| crystal | symmetry | functional | result |
|---|---|---|---|
| LaY2Ni4Ga2 | C2/m | r2SCAN | interband ε2 (3 eV) 12; interband ε2 (5 eV) 6.6 |
| Ti$_{3}$Nb$_{2}$Si$_{4}$ | P2$_{1}$/c | r2SCAN | interband ε2 (0.5 eV) 77; interband ε2 (0.75 eV) 52; interband ε2 (1 eV) 39; interband ε2 (1.25 eV) 33; interband ε2 (1.5 eV) 28; interband ε2 (2 eV) 19 |
| Nb$_{2}$V$_{3}$Ge | R-3m | r2SCAN | interband ε2 (3 eV) 18; interband ε2 (5 eV) 13 |
| MnRhAl2 | P4/mmm | r2SCAN | interband ε2 (3 eV) 11; interband ε2 (5 eV) 7.3 |
| Ba2Pt6InGa | R-3m | r2SCAN | interband ε2 (0.5 eV) 49; interband ε2 (0.75 eV) 34; interband ε2 (1 eV) 37; interband ε2 (1.25 eV) 27; interband ε2 (1.5 eV) 27; interband ε2 (2 eV) 15 |
| Ca$_{3}$CuAl$_{3}$Ge$_{2}$ | P-62m | r2SCAN | interband ε2 (0.5 eV) 7.9; interband ε2 (0.75 eV) 11; interband ε2 (1 eV) 32; interband ε2 (1.25 eV) 38; interband ε2 (1.5 eV) 29; interband ε2 (2 eV) 28 |
| Y$_{2}$RuGa | P4/mmm | r2SCAN | interband ε2 (3 eV) 15; interband ε2 (5 eV) 7.7 |
| ScZnIn$_{2}$ | Ama2 | r2SCAN | interband ε2 (3 eV) 16; interband ε2 (5 eV) 7.0 |
| Mg4Co7Sb6 | Im-3m | r2SCAN | interband ε2 (0.5 eV) 24; interband ε2 (0.75 eV) 33; interband ε2 (1 eV) 38; interband ε2 (1.25 eV) 25; interband ε2 (1.5 eV) 26; interband ε2 (2 eV) 20 |
| Mo4Al3 | I4/mmm | r2SCAN | interband ε2 (3 eV) 26; interband ε2 (5 eV) 14 |
| HfNb2Sb | Cmcm | r2SCAN | interband ε2 (3 eV) 17; interband ε2 (5 eV) 11 |
| CoNi$_{2}$Ir | P2/m | r2SCAN | interband ε2 (3 eV) 16; interband ε2 (5 eV) 5.3 |
| HfPt$_{9}$Al$_{2}$ | P4/mmm | r2SCAN | interband ε2 (0.5 eV) 24; interband ε2 (0.75 eV) 31; interband ε2 (1 eV) 26; interband ε2 (1.25 eV) 24; interband ε2 (1.5 eV) 23; interband ε2 (2 eV) 34 |
| Hf$_{4}$AlSnN$_{2}$ | P-6m2 | r2SCAN | interband ε2 (0.5 eV) 44; interband ε2 (0.75 eV) 36; interband ε2 (1 eV) 27; interband ε2 (1.25 eV) 30; interband ε2 (1.5 eV) 22; interband ε2 (2 eV) 17 |
| SrYMg6 | Amm2 | r2SCAN | interband ε2 (0.5 eV) 93; interband ε2 (0.75 eV) 51; interband ε2 (1 eV) 33; interband ε2 (1.25 eV) 27; interband ε2 (1.5 eV) 21; interband ε2 (2 eV) 11 |
| Ti$_{3}$ZnC$_{2}$ MAX phase | - | r2SCAN | interband ε2 (0.5 eV) 58; interband ε2 (0.75 eV) 48; interband ε2 (1 eV) 32; interband ε2 (1.25 eV) 24; interband ε2 (1.5 eV) 17; interband ε2 (2 eV) 12 |
| shandite-type Ni3Sn2S2 | R-3m | r2SCAN | interband ε2 (3 eV) 11; interband ε2 (5 eV) 7.7 |
| Zn$_{7}$Ga | Fm-3m | r2SCAN | interband ε2 (3 eV) 14; interband ε2 (5 eV) 1.6 |
| PtAg3Au4 | Immm | r2SCAN | interband ε2 (0.5 eV) 62; interband ε2 (0.75 eV) 49; interband ε2 (1 eV) 25; interband ε2 (1.25 eV) 15; interband ε2 (1.5 eV) 12; interband ε2 (2 eV) 9.8 |
| La$_{3}$Ni$_{9}$Si$_{2}$ | Immm | r2SCAN | interband ε2 (3 eV) 12; interband ε2 (5 eV) 6.7 |
| NbRh$_{5}$Ga$_{4}$ | P4/mmm | r2SCAN | interband ε2 (3 eV) 17; interband ε2 (5 eV) 7.5 |
| LaRhSbO | P4/nmm | r2SCAN | interband ε2 (3 eV) 12; interband ε2 (5 eV) 7.9 |
| Y$_{2}$RuIrGa$_{4}$ | Amm2 | r2SCAN | interband ε2 (3 eV) 12; interband ε2 (5 eV) 8.9 |
| YRu2B2 | I4/mmm | r2SCAN | interband ε2 (3 eV) 9.5; interband ε2 (5 eV) 9.1 |
| Sc6Mg5Al | Cmmm | r2SCAN | interband ε2 (3 eV) 7.1; interband ε2 (5 eV) 8.2 |
| SrZrNbIr$_{2}$ | I-4m2 | r2SCAN | interband ε2 (3 eV) 12; interband ε2 (5 eV) 12 |
| Sc$_{4}$AuInC$_{2}$ | P-6m2 | r2SCAN | interband ε2 (3 eV) 9.8; interband ε2 (5 eV) 6.3 |
| SrPdP | P-6m2 | r2SCAN | interband ε2 (0.5 eV) 0.03; interband ε2 (0.75 eV) 2.0; interband ε2 (1 eV) 25; interband ε2 (1.25 eV) 6.0; interband ε2 (1.5 eV) 1.8; interband ε2 (2 eV) 7.5 |
| Ti$_{2}$Ta$_{3}$Al$_{3}$ | Pmmm | r2SCAN | interband ε2 (3 eV) 19; interband ε2 (5 eV) 9.2 |
| Hf$_{6}$PdGe$_{2}$ | P-62m | r2SCAN | interband ε2 (0.5 eV) 80; interband ε2 (0.75 eV) 44; interband ε2 (1 eV) 21; interband ε2 (1.25 eV) 21; interband ε2 (1.5 eV) 27; interband ε2 (2 eV) 23 |
| Zr$_{4}$ZnGa | I422 | r2SCAN | interband ε2 (0.5 eV) 114; interband ε2 (0.75 eV) 63; interband ε2 (1 eV) 38; interband ε2 (1.25 eV) 35; interband ε2 (1.5 eV) 26; interband ε2 (2 eV) 23 |
| CaPtAl$_{6}$ | P4/mmm | r2SCAN | interband ε2 (3 eV) 17; interband ε2 (5 eV) 4.7 |